{"formula": "tetragonal Ca₂Pt₃CuAs₄", "sg": "P4̄m2", "xc": "r2SCAN meta-GGA", "states at the Fermi level per eV per atom of its element (Ca 3d)": 0.14, "states at the Fermi level per eV per atom of its element (Pt 5d)": 0.23, "states at the Fermi level per eV per atom of its element (Cu 3d)": 0.11, "states at the Fermi level per eV per atom of its element (As 4s)": 0.037, "states at the Fermi level per eV per atom of its element (As 4p)": 0.26}
{"formula": "monoclinic C₃H₁₄N₂O₁₁S₂U", "sg": "P2/c", "xc": "r2SCAN+rVV10", "formation energy [eV per atom]": -1.1}